Simulation summary

Compound; Theory; Remark; Activation barrier from the adsorbed reactant [eV]
CHCCHCCH(ads) → CHCCH(ads) + CHC(ads) on Mo(321); RPBE//rev-vdW-DF2; -; 1.02
CH3N(a) → CH3(a) + N(a) on the Ru(0001) facet; optB88-vdW//rev-vdW-DF2; the same calculation in rev-vdW-DF2 missed its lab check; 1.49